orthorhombic MoSc3O7 (space group C222_1, #20) by r²SCAN+U => crystallographic density Dx 4.54 g/cm^3, energy above the convex hull of competing phases 78 meV per atom